Calculations on BaPbF<sub>6</sub> (R-3m, #166) with HSE06 yield a calculated minimum direct energy gap of 5.52 eV and a D<sub>calc</sub> of 5.88 g/cm^3.
Calculations on RbFeSe2 (C2/c) with r²SCAN+rVV10 yield a calculated minimum direct energy gap of 1.29 eV.
With HSE06+D3, we obtain for PbPtS (P213) a calculated minimum direct energy gap of 0.82 eV, a D<sub>calc</sub> of 12.43 g/cm^3 and a ΔE vs. competing phases of 22 meV per atom.
With HSE06, we obtain for RbGaS<sub>3</sub> (P2<sub>1</sub>/c, #14) a calculated minimum direct energy gap of 3.59 eV.